r2SCAN+rVV10//rev-vdW-DF2 predicts that the SiH₂I₂* → SiH₂I* + I* step on the Ni-terminated δ-Ni₂Si(100) slab (axes b < a < c) (remark: the same calculation in rev-vdW-DF2 missed its lab check; an adsorbate has partly split; it probably has a faster way to split) has a forward activation barrier from the adsorbed reactant of 0.34 eV. r2SCAN + a Boltzmann size-effect model predicts that FeB-type HfSi ((111) surface orientation, in-plane transport direction orthogonal to [01-1], no grain boundaries, purely diffuse surface scattering) (remark: not checked against measurements; its bulk resistivity comes from a calculation that missed its lab check) has a thin-film resistivity at 295 K and 5 nm thickness of 46.9 μΩ-cm, a thin-film resistivity at 295 K and 10 nm thickness of 33.3 μΩ-cm and a thin-film resistivity at 295 K and 20 nm thickness of 25.8 μΩ-cm. r2SCAN-D4//ωB97X-D3(BJ) predicts that gaseous Ta(NEt2)2 (name: bis(diethylamido)tantalum) (remark: not checked against measurements; a ground state's spin is unsure) has an adiabatic ionization energy (rearranged cation) of 5.40 eV, an adiabatic electron affinity (EA_a) of 0.04 eV and a VDE (anion) of 0.15 eV. r2SCAN+rVV10 predicts that OH on clean Co(0001) (undissociated, 1.19 molecules/nm²) has a shortest bond from adsorbate O to surface Co of 1.98 Å and a largest-magnitude change in O-H bond length on adsorption (signed) of -0.012 Å. r2SCAN gives polar Pca2₁ HfO₂ with cation-site Al and anion-site F fractions of 3.12% and 1.56% respectively (fully relaxed, single Hf₃₁AlO₆₃F SQS) (remark: not checked against measurements) a calculated VBM–CBM gap (counting any defect levels) of 4.97 eV. RPBE//r2SCAN+rVV10 gives the reaction O-H* + AlMe3 → O-AlMe2* + CH4 (first ligand exchange) on hydroxylated (0001) surface of α-Al₂O₃ with a bridging OH density of 15.3 nm⁻² (surface supercell of 1.37 nm²) (remark: r2SCAN+rVV10 missed its lab check on barriers) an energy barrier measured from the adsorbed state of 1.06 eV, a ΔE‡ measured from the infinitely separated reactants of 0.67 eV and an energy barrier of the reverse surface reaction, from adsorbed products of 2.14 eV. r2SCAN predicts that a defect pair of an O interstitial and an interstitial H atom in beta-Ga₂O₃ (minimum-energy configuration at every charge state) (remark: not checked against measurements) has a ΔV_rel (q = -1, EF = EV) of 16.2 Å³, a relaxation volume (charge state -1, electron reservoir at the CBM) of 9.0 Å³, a rate of change of the formation energy with equibiaxial tensile strain in (001), charge -1, Fermi level at the top of the valence band of -278 meV/% and a strain derivative of the defect formation energy under uniaxial tension along [100], charge state -1, Fermi level at the VBM of -70 meV/%. PBEsol with a finer k-mesh on r2SCAN+rVV10 geometries gives a shorted capacitor of wurtzite Al0.67Sc0.33N (0001) on Pt(111) and under Ti-ended TiN(111) (8 cation planes thick, ordered alloy with zigzag chains of the rarer cation, fcc Pt and rock-salt TiN strained to fit the film, abrupt single-domain model, polarized toward the top interface) (remark: the same calculation in HSE06 missed its lab check; the top electrode is strained by up to 5.6%) a Schottky barrier for electrons ΦBn (P away from the contact) of 1.56 eV, a Φn (P pointing toward the interface) of 1.44 eV, a hole barrier height for polarization directed away from the interface of 1.25 eV and a p-type SBH (polarization into the interface) of 1.37 eV. r2SCAN predicts that an extra La atom in hydrogenated amorphous silicon carbide (SiC:H) with 42% H (charge +3, mean over cells' lowest sites) (remark: this method missed its lab check; the glass is a bond-switching model) has a nearest-neighbor distance of La of 2.17 Å. r2SCAN on HSE06 geometries predicts that a defect pair of a vacant Ge site and O-site F in rutile GeO₂ [No. 136] (charge -2, spin 1/2, about Cs symmetry, nucleus: Ge with 6 O at 1.74 to 1.97 Å, 1.91 Å from the atom with the most spin) (remark: the isotropic part lacks core polarization) has an isotropic hyperfine coupling A_iso of the ⁷³Ge nucleus of 10.6 MHz and an anisotropic ⁷³Ge hyperfine coupling constant b (A∥ = a + 2b) of 0.34 MHz. transition-state theory on r2SCAN+rVV10 predicts that the reaction N-Hf(NH2)(NEtMe)2* + NH3 → N-Hf(NH2)2(NEtMe)* + HNEtMe (co-reactant's ligand exchange; following N-H* + Hf(NEtMe)4 → N-Hf(NEtMe)3* + HNEtMe and then N-Hf(NEtMe)3* + NH3 → N-Hf(NH2)(NEtMe)2* + HNEtMe; the grafted Hf is bonded to one NH and one NH2 of the surface) on β-Si₃N₄(0001) bearing 6.0 NH₂ groups and 6.0 NH groups per nm² (surface supercell of 1.50 nm²) (remark: this method missed its lab check on barriers; the products lie above the transition state) has a log10 of the rate constant in s⁻¹ from the adsorbed state at 300 °C of 5.9 and a log10 of the rate constant in s⁻¹ from the adsorbed state at 400 °C of 6.9. RPBE gives the Si adatom on Zr-terminated CuAl2-type Zr2Si(110) (ideal cut, lowest-energy termination) (remark: not checked against measurements; this ideal face wouldn't be stable in equilibrium) an effective formation energy E_f,eff at T = 300 °C, referenced to the stoichiometric bulk of 0.14 eV. HSE06 on r2SCAN geometries gives an O atom (bonded to 1 In, 2 Ga and 1 Zn at 1.90 to 2.34 Å) in a-InGaZnO₄ obtained at a quenching rate of 3 K ps⁻¹ (undefected host, quenched structure no. 7) (remark: such values missed their lab check; a learned potential made the glass) a ¹⁷O quadrupole coupling C_Q (eQV_zz/h) of -0.79 MHz. HSE06-D3(BJ)//r2SCAN+rVV10 with a ωB97M-V cluster correction predicts that the etch step (*O)SiF3 + HCl(g) + H2O(g) → *OH + H2O(g) + SiClF3(g) (HCl breaking the last Si-O back bond, with H2O as the proton's relay; once the site has reacted with 1 HF) on low-quartz SiO₂ (0001) surface covered with geminal silanols at 9.7 OH groups per nm² (in-plane cell area of 1.44 nm²) (remark: r2SCAN+rVV10 missed its lab check on barriers; a proton is already shared or passed in the adsorbed state) has an activation energy Ea with respect to the adsorbed reactant state of 1.28 eV. detailed balance with unit sticking on optB88-vdW//rev-vdW-DF2 predicts that Co/Si-terminated CoSi(100) with adsorbed SiCl₂F₂ (remark: the same calculation in rev-vdW-DF2 missed its lab check on binding energies; an adsorbed state has a lower form, perhaps behind a barrier) has a lg(k_des/s⁻¹) at T = 200 °C of 10.8, a lg(k_des/s⁻¹) at T = 300 °C of 11.7 and a lg(k_des/s⁻¹) at T = 400 °C of 12.3. LAK on r2SCAN geometries predicts that an O atom (bonded to 1 Ga and 3 Zn; 3.29 Å from the defect) at interstitial H (charge -1; as a hydroxyl; nearest metals Zn at 2.4 Å, Zn at 2.4 Å, Zn at 2.4 Å, Ga at 2.9 Å and Zn at 2.9 Å) in amorphous Ga-Zn oxide (Ga:Zn = 1:5) (remark: such values missed their lab check; a learned potential made the glass; metals trap two of the electrons, and in HSE06 such forms are almost never as stable as charge +1) has a ¹⁷O quadrupole coupling C_Q (eQV_zz/h) of -1.88 MHz. LDA + Landauer transport predicts that Mn at the [1-10]-tilt Σ11 (113) symmetric grain boundary in fcc Rh (substitutional solute on the Rh site, 1.19 atoms nm⁻²) (remark: the same calculation in r2SCAN missed its lab check on pure metals' clean boundaries; what a magnetic solute adds depends strongly on the functional; may not be converged) has a RA_↑ of 0.421 fΩ m² and a specific resistance, ↓ spin channel only of 0.486 fΩ m². rev-vdW-DF2 gives CCC adsorbed on Si-terminated CoSi2(111) (remark: the surface itself rearranges) a net Bader charge of the adsorbate of -3.16 e, a ΔΦ_ads at an area of 1.12 nm² per adsorbate of -0.12 eV and a harmonic ν_max of the adsorbate of 1032 1/cm. harmonic transition-state theory on RPBE//rev-vdW-DF2 predicts that AlCl₃F* → AlCl₃* + F* on Al/Rh-terminated RhAl(110) (remark: only an estimate, as no saddle converged) has a log10(kf/s⁻¹) at 200 °C of -1.7, a log10(kf/s⁻¹) at 300 °C of 0.9, a log10(kf/s⁻¹) at 400 °C of 2.7 and a log10 kb (s⁻¹ per site, unit coverages) at 300 °C of 3.4. rev-vdW-DF2 predicts that the band of the Si-H stretch of SiH2 bonded to two Si (the lower in wavenumber of 2 such; one mode per cell) at the reacting site before the step H* + H* → H2(g) (with both atoms from the first of two neighbouring top atoms that aren't dimerised (SiH-H and GeH-H); each site atom also has an outer H) on hydrogen-covered 2×1 silicon (001) surface (simulation cell of 2.4 nm²) has a bond length averaged over the stretching bonds of 1.505 Å. ωB97M-V//ωB97X-D3(BJ) gives the BClI⁻ + Cl dissociation channel of isolated BCl₂I⁻ (remark: not checked against measurements) a dissociation energy at 0 K of 4.07 eV. scalar-relativistic r2SCAN gives an isolated pair of neutral H and S atoms (lowest electronic state found, classical scattering by the repulsive part of the potential, S striking H at rest, by laboratory energy) (remark: not checked against measurements) a nuclear stopping cross section per target atom at a projectile energy of 3281 eV of 143 eV Å², a nuclear stopping cross section per target atom at a projectile energy of 9842 eV of 166 eV Å², a nuclear stopping cross section per target atom at a projectile energy of 32806 eV of 152 eV Å² and a nuclear stopping cross section per target atom at a projectile energy of 98417 eV of 117 eV Å². rev-vdW-DF2//r2SCAN+rVV10 predicts that the reaction Zn(CO)2* + 2 F* → Zn vacancy + ZnF2(CO)2(g) at a top Zn atom (originally bonded to 5 F) on ZnF₂(110) (cell area 1.65 nm²) (remark: not checked against measurements; a state may be metastable) has a desorption energy (E_des) of the etch product of 2.52 eV. HSE06 ΔSCF on r2SCAN geometries predicts that a hydroxyl's O at interstitial H (charge +1) in amorphous In-Ga-Zn oxide (In:Ga:Zn = 5:1:3) (remark: a learned potential made the glass; some sites aren't minima in HSE06; some sites include a lasting rearrangement of the glass) has an intersite spread in the chemical shift of the O 1s photoelectron binding energy (1σ, 16 sites) of 0.42 eV. PBE0-D3(BJ) gives gaseous GaH2(CF3) a Ga-L bond length (L bound through H) of 1.544 Å, a Ga-L bond length (L bound through C) of 2.025 Å, a q_IAO of the central Ga of 0.60 e and a Q_Bader of the central Ga of 1.25 e. RPBE//rev-vdW-DF2 gives dissociation of adsorbed SiH₂Br₂ into SiHBr₂* and H* on Si-terminated t-MoSi₂(112) (tetragonal) (remark: the reactant is unbound in this method, so this means little) a forward activation barrier from the adsorbed reactant of 0.43 eV. LDA predicts that HfO₂ (polar orthorhombic Pca2₁) doped with Y on 6.25% of the cation sublattice and charge-balanced by vacancies on 1.56% of O sites (fully relaxed, single Hf₃₀Y₂O₆₃ SQS) has an average clamped static dielectric constant of 21.2, an ε11^S (static, a = long axis) of 18.9, a static dielectric constant along b at fixed strain of 22.9 and an εcc(0) at fixed strain, c being the polar axis of 21.8. r2SCAN with HSE06 band edges gives Si-site Ru in sinoite (Si₂ON₂) (remark: less sure for a partly filled d or f shell; the host's gap may be too narrow) a donor level (+/0) above Ev of 1.78 eV, a donor ionization energy (+/0) of 4.84 eV, an acceptor ionization energy (0/-) of 3.77 eV and an acceptor level (0/-) below Ec of 2.85 eV. RPBE//rev-vdW-DF2 gives a (11-21) slab of VSi₂ [No. 180] (outer planes as cut: VSi2/Si/VSi/VSi2 at depths of 0.0/0.3/0.4/1.8 Å) (remark: not checked against measurements) a γ_surf of 2.33 J m⁻². ωB97M-V/C-PCM//B3LYP-D4 gives the aqueous cleavage of the Zr-N bond of Zr(OH)3-NH2 (a cluster model of the oxidised surface of a nitride of Zr) by HF (3 further explicit waters, etchant at 1 mol/L, a path on which the metal first binds the new group) (remark: this method missed its lab check; the change with temperature is unreliable; the metal has fewer neighbors than in many solids, so may react far more easily than its film; the metal may hold too few waters; ωB97M-V's barriers on metals are below measured ones) a log₁₀(k_TST/s⁻¹) per bond (80 °C, [etchant] = 1 M) of 3.8. r2SCAN+rVV10 gives an O atom (in C2F3O2; bonded to C, and to Hf of the surface; one of 2 alike) of reacted CF3COOH (split into C2F3O2 (on Hf) and H (on O)) on amorphous HfO2 with 6.7 OH per nm² (coverage 0.84 per nm²) (remark: one small patch, and a learned potential made the glass; other products may be lower) a bond distance R(O–C) of 1.26 Å, an oxygen–hafnium bond distance to the surface of 2.30 Å and a vertical position with respect to the top non-H surface atom prior to adsorption of -1.2 Å. PBE0-D3(BJ) gives the gas-phase reaction Pt(MeCp)HMe2 → Pt(MeCp)Me + CH4 (remark: not checked against measurements; a ground state's spin is unsure) a reaction enthalpy at 298 K of 99.2 kJ mol⁻¹ and a molar reaction entropy Δ_rS_m at 298 K and 1 bar of 144 J/(mol K).